trigonal Al3PAs2 [P3m1, trigonal], keeping the Ga3PAs2 lattice by rSCAN → mean electron effective mass 0.32 m_e
In2Hf2O7 [C2/m], +1.5% shear strain between [010] and [100] by DFT (PBE) (remark: doubtful: the cell may not be fully relaxed) → mean electron effective mass 0.48 m_e
CdInGaSe4 [I-4] by DFT (PBE) → mean electron effective mass 0.12 m_e
rhombohedral lead niobate (PbNb2O6) [R3, rhombohedral] by GLLB-SC → mean electron effective mass 4.50 m_e
cubic CdZn3S4 [P-43m, cubic] by DFT (PBEsol) → mean electron effective mass 0.16 m_e
cubic BaTiO3 [Pm-3m], +1% uniaxial strain along [111] by r2SCAN meta-GGA → mean electron effective mass 0.64 m_e; vs experiment: unstrained BaTiO3 (P4mm): electron mass = 6.5 m_e
monoclinic Ba2LaNbO6 [C2/m, monoclinic], (010) plane strained biaxially by -2.4%, remaining dimensions unchanged by DFT (PBEsol) → mean electron effective mass 0.76 m_e
monoclinic Cu4ClI3 [Cm, monoclinic] by DFT (PBEsol) → mean electron effective mass 0.17 m_e
trigonal Ge3Si3N8 [P31c, trigonal] by DFT (PBEsol) → mean electron effective mass 0.37 m_e
orthorhombic MgHf2O5 [Cmcm, orthorhombic], at 5 GPa by DFT-LDA → mean electron effective mass 1.49 m_e
KBiZr2O6 [P4/mmm] by DFT (PBEsol) → mean electron effective mass 0.44 m_e
trigonal Pb2SbBr [P3m1, trigonal] by r2SCAN meta-GGA → mean electron effective mass 0.40 m_e
rhombohedral BeMg3Hg3Se7 [R3m, rhombohedral] by PBEsol+D3(BJ) (remark: doubtful: the gap is so narrow that the bands may be inverted) → mean electron effective mass 0.06 m_e
tetragonal Na2La2Ti3O10 [I4/mmm, tetragonal], +4.5% isotropic strain within the (001) plane by r2SCAN meta-GGA → mean electron effective mass 0.69 m_e
orthorhombic W3MoSe8 [Pmm2, orthorhombic], +1.5% isotropic strain within the (010) plane by GFN1-xTB (tight binding) (remark: doubtful) → mean electron effective mass 0.96 m_e
Cs2TiCl6 [Fm-3m] by r2SCAN meta-GGA → mean electron effective mass 3.08 m_e